Calculated properties

TiSiC2 (P3m1), [0001] axis strained by +1%, remaining dimensions unchanged
functional: DFT-PBEsol
remark: doubtful
average high-frequency dielectric constant: 14.13